Simulation summary

Crystal & Symmetry & System & Theory & (PF/τ)_max (600 K, abs(S) ≥ 100 μV/K) [×10¹⁰ W/(m K² s)] & (PF/τ)_max (900 K, abs(S) ≥ 100 μV/K) [×10¹⁰ W/(m K² s)] \\
\hline
Cu2ZnGeTe4 & I-4 & holes & HSE06 + spin-orbit coupling & 14 & 31 \\